Calculated properties

formula  space group  system  functional  remark  result
Si  -  Y interstitial, charge +2, spin 1/2, about C3v symmetry, nucleus: Si with 4 Si at 2.35 to 2.36 Å, 6.11 Å from the atom with the most spin, mean of 6 alike  r²SCAN on HSE06 geometries  -  ∫(ρ↑ − ρ↓) dV over the atom's Voronoi cell 0.007 electrons
AlH₂(N(CH₃)₂)(a) → AlH(N(CH₃)₂)(a) + H(a) on IrAl (110) with Al/Ir termination  -  -  r²SCAN+rVV10//rev-vdW-DF2  the same calculation in rev-vdW-DF2 missed its lab check  energy of the activated complex relative to the reactant in the gas phase -4.13 eV
the gas-phase dissociative ionization e⁻ + GeOCl → GeCl⁺ + O + 2 e⁻  -  -  r²SCAN-D4//ωB97X-D3(BJ)  not checked against measurements  thermochemical reaction threshold ΔE(0 K) 11.77 eV
bulk Ge (Fd-3m) containing B_Ge defects at a site fraction of 1.56% (6.8×10²⁰ cm⁻³)  -  periodic dopants in charge state q = 0, undoped lattice parameters from r2SCAN, w/o SOC, CB edge taken as E_c(L)  HSE06 on r²SCAN geometries  not checked against measurements  E_V − E_F (undoped host with the same number of holes in jellium) 0.326 eV
Ru_ad on hcp Ru(101̄1)  -  in a larger cell of 144 sites, ideal cut, lowest-energy termination  RPBE  the same calculation in r2SCAN missed its lab check  diffusion barrier E_m along [010] 0.96 eV; migration barrier perpendicular to [010] 0.96 eV
a-C:H network whose H atomic fraction is 36% (represented by C₉₆H₅₄)  -  one CH4 molecule, at the minimum-energy site of one simulation cell, centre 2.25 Å from the closest atom of the guest-free glass, closest contact H···H = 1.80 Å  PBE0-D3(BJ) on r²SCAN+rVV10 geometries  not checked against measurements; the glass is a bond-switching model  solution energy (relative to the free gas, negative if bound) 0.02 eV
polar dissociation of an isolated BClBr molecule to BBr⁺ and Cl⁻ by electron impact  -  -  ωB97M-V//ωB97X-D3(BJ)  not checked against measurements  thermochemical reaction threshold ΔE(0 K) 9.59 eV
NH₂/NH-terminated amorphous Si₃N₄ (4.3 NH₂/nm², 4.3 NH/nm²)  -  reaction [C5H9O2]* + HfCp(NMe2)3 → NMe2* + [C5H9O2]Hf(C5H5)(NMe2)2 (HfCp(NMe2)3 = (cyclopentadienyl)tris(dimethylamido)hafnium) at a full inhibitor layer of pivalic acid (bound by tBuCOOH + NH2* → C5H9O2* + NH3; 3.4 per nm²), in-plane cell area 1.16 nm², pressure of the gas 10 Pa  transition-state theory on ωB97M-V//r²SCAN+rVV10  not checked against measurements; from a constrained structure, not a true saddle; its edge-sharing tetrahedra may be unusually reactive; one patch of a glass that a learned potential made; other bonds change too; the final products' energy is unknown; the slab has a lower form; with estimated vibrations  log10 of the site-normalised net rate (s⁻¹) at 150 °C, parallel reactions not considered -71.8; log10 of the site-normalised net rate (s⁻¹) at 250 °C, parallel reactions not considered -58.9; log10 of the site-normalised net rate (s⁻¹) at 350 °C, parallel reactions not considered -50.2
a-InGaZnO₄ cooled at a rate of 3 × 10¹² K/s  -  O atom (bonded to 1 In, 1 Ga and 1 Zn; 3.48 Å from the defect) at an O vacancy holding one H (charge -1; as H on metal; the missing O was bonded to 2 In and 1 Zn; nearest metals Zn at 1.4 Å, Ga at 1.5 Å, In at 2.4 Å, Zn at 2.9 Å and Zn at 3.5 Å)  LAK on r²SCAN geometries  such values missed their lab check; a learned potential made the glass; metals trap two of the electrons, and in HSE06 such forms are almost never as stable as charge +1  C_Q(¹⁷O) 4.71 MHz
gas-phase reaction SiF(NMe2)3 → Si(NMe2)3 + F  -  -  PBE0-D3(BJ)  -  bond-breaking enthalpy at 298 K 653.4 kJ/mol; ΔS of reaction at T = 298 K and p = 1 bar 152 J/(mol K)
ZrF₄ (β polymorph), (100) surface  -  reaction Zr(NH2)4* → Zr vacancy + Zr(NH2)4(g) at a top Zr atom (originally bonded to 6 F), 1.54 nm² surface cell  r²SCAN+rVV10  not checked against measurements; a state may be metastable  energy to desorb the etch product 4.62 eV
amorphous In-Ga-Zn oxide (In:Ga:Zn = 1:1:2)  -  O atom (bonded to 2 In, 1 Ga and 1 Zn; 2.69 Å from the defect) at interstitial H (charge +1; as a hydroxyl; nearest metals In at 2.5 Å, In at 2.6 Å, Zn at 2.7 Å, In at 2.8 Å and Zn at 2.8 Å)  DFT-r2SCAN  not checked against measurements; a learned potential made the glass; without the cell's charged background, about 0.2 eV higher per unit of positive charge; with the core hole its sign may differ  initial-state O 1s core-level binding energy shift relative to the O average in the defect-free film 0.37 eV; ΔE_B(O 1s, initial state) with respect to the same site in the defect-free cell 0.24 eV
bare Cu(110)  -  recoil ejection of Cu from the surface, kick 25° from the outward normal at a random open azimuth to the Cu atom, which has 7 Cu-Cu bonds to the surface and is outermost, 0.72 nm² cell at 0 K  DFT-r2SCAN  -  mean length of its Cu-Cu bonds to the surface (before the kick) 2.48 Å; net atomic charge from Bader analysis of the Cu atom about to be kicked -0.01 e; mean Bader charge on the bonded Cu neighbors before the kick -0.01 e
the gas-phase ligand exchange TiBr4 + SiH2I2 → TiBr3I + SiH2BrI  -  -  ωB97M-V//ωB97X-D3(BJ)  not checked against measurements  enthalpy of the singlet transition state relative to the separated reactants at 298 K 104.5 kJ/mol
dissociation of adsorbed CH₃NCH₂ into adsorbed CH₃NCH and H on the Hf/N-terminated HfN(100) surface  -  -  optB88-vdW//rev-vdW-DF2  the same calculation in rev-vdW-DF2 missed its lab check; the program warned about an electronic state  activation energy (E_a) relative to the adsorbed reactant state 0.72 eV; energy of the activated complex relative to the reactant in the gas phase -1.43 eV
the reaction O3* → O2* + O* on Ir(111) precovered with 9.7 O per nm²  -  1.03 nm² cell  optB88-vdW//rev-vdW-DF2  the same calculation in rev-vdW-DF2 missed its lab check on clean surfaces' barriers; the layer rearranges into a higher form than its reference, and a lower one may exist; the search may have missed a lower arrangement of the layer; the barrier may be too low, as DFT didn't follow the whole path  reverse activation energy relative to the separately adsorbed products 1.02 eV; energy of the activated complex relative to the reactant in the gas phase -1.61 eV
aqueous oxidation of the Si-Si bond of Si(OH)3-SiH3 (a cluster model of silicon) by peracetic acid with HF  -  stepwise oxidation by 1 molar preassociated etchant with 3 added explicit waters  LC-ωPBE-D3(BJ)/SMD//B3LYP-D4  this method missed its lab check; the change with temperature is unreliable  log10 k (Eyring, per bond, k in s⁻¹, 80 °C, 1 M preassociated etchant) -2.6
carbon interstitial (C_i) in the vicinity of the SiO₂–4H-SiC(11̄00) interface  -  1.1 Å into the amorphous SiO2 from interface 1, bonded to 1 C + 1 O at charge +2, bonded to 1 O + 2 Si at charge -2  DFT-r2SCAN  one site in one model; shallow levels aren't counted; includes a wider rearrangement of the stack; the defect moves or rebonds away from this site  equilibrium charge state for E_F = E_VBM of 4H-SiC 2 e; thermodynamically stable charge state with the Fermi level at the 4H-SiC CBM -1 e
Ti5Si3  P63/mcm  dissolved Ta, rich limits set by the pure elements or spontaneous vacancies, ignoring other compounds  RPBE on r²SCAN geometries  the same calculation in r2SCAN missed its lab check  equilibrium activation energy Q for diffusion via Ti vacancies in the Ti-rich limit, measured from its lowest-energy site 5.52 eV; Si-rich equilibrium activation enthalpy of diffusion via V_Ti, with its most stable site as the zero of energy 4.32 eV
gallium zinc oxide (amorphous, 5 Ga per 1 Zn)  -  O atom (bonded to 3 Ga; 3.73 Å from the defect) at interstitial H (charge +1; as a hydroxyl; nearest metals Ga at 2.5 Å, Ga at 2.5 Å, Zn at 2.5 Å, Zn at 2.5 Å and Ga at 2.6 Å)  LAK on r²SCAN geometries  such values missed their lab check; a learned potential made the glass; includes a lasting rearrangement of the glass  C_Q(¹⁷O) 4.92 MHz
gaseous TiClI⁻  -  quartet, anion of: chloroiodotitanium  ωB97X-D3(BJ)  a ground state's spin is unsure  stockholder (Hirshfeld) charge on Ti -0.11 e; stockholder (Hirshfeld) charge on Cl -0.44 e; stockholder (Hirshfeld) charge on I -0.46 e; integrated spin density on the Ti atom (Hirshfeld partitioning) 2.86; integrated spin density on the Cl atom (Hirshfeld partitioning) 0.06; integrated spin density on the I atom (Hirshfeld partitioning) 0.08
clean W(110) surface  -  one impact of a neutral 5 eV F atom, arriving at 90° to the surface plane, directed at a point 0.1 Å from the highest tungsten atom, line of approach 0.10 Å from top W and 1.48 Å from W 2.1 Å down from the top, target at 0 K, as the force on the impinging particle reaches its maximum  r²SCAN+rVV10 on r²SCAN geometries  not checked against measurements; one trajectory, not a mean  potential energy with respect to the substrate at rest and the projectile at infinite separation 4.58 eV
Si dangling bond (backed by three O) with added Cl near the interface of nitrided SiO2 on Si(001)  -  5.9 Å from interface 1 on the amorphous SiO₂ side  DFT-r2SCAN  one site in one model; the site was built around H, so may be tight; a lower structure may be missing; not checked against measurements  dissociation energy for release of a free Cl atom, defect charge q = 0 in both initial and final states 3.84 eV; binding energy relative to an isolated Cl atom with the Fermi level at the Si valence band maximum (positive = bound) 3.84 eV; E_bind (isolated Cl atom reference, E_F = E_V + E_g/2 of Si, > 0 if bound) 3.84 eV; E_b vs. free Cl atom (E_F = E_C of Si, positive if bound) 3.84 eV
HfCl4 adsorbed on α-cristobalite SiO2(101) with 4.9 F per nm²  -  coverage 0.61 per nm², intact  RPBE-D3//r²SCAN+rVV10  not checked against measurements  E_ads (negative for stable adsorption) -0.30 eV
HfZrO4  Pc  Pt on Hf's site, net spin 1 μB at charge +1 and 0 μB at charge 0  HISS  such values missed their lab check  E_rel (q = +1, from the q = 0 geometry) 1.13 eV; electron–phonon coupling strength (Huang–Rhys factor) in charge state +1, from the geometry of charge state 0 34; effective phonon energy ħΩ in charge state +1, along the +1/0 configuration coordinate 28 meV; E_rel (q = 0, from the q = +1 geometry) 1.16 eV; electron–phonon coupling strength (Huang–Rhys factor) in charge state 0, from the geometry of charge state +1 32; effective phonon energy ħΩ in charge state 0, along the +1/0 configuration coordinate 31 meV
the aqueous equilibrium [Hf(HPO4)(OH)2(H2O)3] + H3PO4 ⇌ [Hf(HPO4)(H2PO4)(OH)(H2O)3] + H2O  -  ligand, in any protonation state: phosphate  PBE0-D3(BJ)/SMD//B3LYP-D4 with no outer waters  not checked against measurements, and ωB97M-V/SMD's mean absolute error on binding constants is 8.1 log units  log10 equilibrium constant (25 °C) 10.5
polar orthorhombic (Pca21) ZrO2 with Mg on 3.12% of the cation sites and compensating vacancies on 1.56% of the O sites  -  (001) film at -1% biaxial strain, one quasi-random Zr31MgO63 cell, uniform polarization reversal with oxygen crossing the cation planes, through Pbcm  r²SCAN+rVV10  -  volume per cation at the transition state 32.91 Å3; computed bandgap (at the transition state) 3.86 eV
pristine RuAl(110)  -  surface Al atom (bonded to 6 Ru and 3 Al, and to 2 O and Ru of the adsorbate; 0.1 Å below the adsorbate-free surface's top heavy atom; one of 2 alike) beside intact adsorbed RuO4, surface coverage 1.00 nm⁻²  r²SCAN ΔSCF on r²SCAN+rVV10 geometries  its lab check passed, but had no case like this; partly dissociated, with a bond stretched by over 18%; at best metastable, as a reacted form is lower  Al 2p3/2 binding energy shift relative to the substrate peak 1.04 eV; Al 2p3/2 CLS in the initial-state approximation, relative to the substrate peak 0.95 eV; relaxation contribution to the Al 2p3/2 chemical shift with respect to the substrate peak 0.09 eV
gas-phase dissociative ionization e⁻ + Ir(EtCp)(C2H4)2 → Ir(EtCp)(C2H4) + C2H4⁺ + 2 e⁻  -  -  B2GP-PLYP-D3(BJ)//ωB97X-D3(BJ)  not checked against measurements  thermochemical reaction threshold ΔE(0 K) 12.49 eV
the gas-phase dissociative ionization e⁻ + Ru(CO)4(PMe3) → Ru(CO)3(PMe3)⁺ + CO + 2 e⁻  -  -  ωB97M-V//ωB97X-D3(BJ)  not checked against measurements; far from the other functionals  thermochemical reaction threshold ΔE(0 K) 7.69 eV
polar o-phase (Pca21) ZrO₂ (001) film with 8 layers of metal ions and vacuum on both sides  -  P along c, 1 F⁻ adsorbed on the P+ surface and 1 F substituting for O on the P− surface per 27 Å²  r²SCAN+rVV10  not checked against measurements  distance between cation planes 1 and 2, counting from the positively polarised side 2.408 angstrom; distance between cation planes 2 and 3, counting from the positively polarised side 2.521 angstrom; distance between cation planes 3 and 4, counting from the positively polarised side 2.529 angstrom; distance between cation planes 4 and 5, counting from the positively polarised side 2.538 angstrom; distance between cation planes 5 and 6, counting from the positively polarised side 2.536 angstrom; distance between cation planes 6 and 7, counting from the positively polarised side 2.556 angstrom
isolated neutral Kr–Au atom pair  -  lowest state identified, negative values mean the gold end is negative  scalar-relativistic r²SCAN  -  dipole moment at a separation of 2.4 Å -2.37 D; dipole moment at a separation of 2.6 Å -1.93 D; dipole moment at a separation of 2.8 Å -1.48 D; dipole moment at a separation of 3 Å -1.07 D